First-principles data

compound	method	remark	E_mix (ref. Co4N and Zn4N, both Pm-3m) [meV per atom]
antiperovskite ZnCo3N	r²SCAN	doubtful: the cell and its end members may not have kept one structure	-211.7